- NaCu15Ga16Te16S16 (space group #1): r2SCANh atomic volume 22.9 Å^3/atom
- Ti6MnRu5 (space group Immm): DFT (r2SCAN) crystal density 8.27 g/cc, signed distance to the hull of all other phases (positive above) -5 meV/atom, E_coh per atom 5.96 eV per atom, total DOS at the Fermi energy 0.24 per eV per atom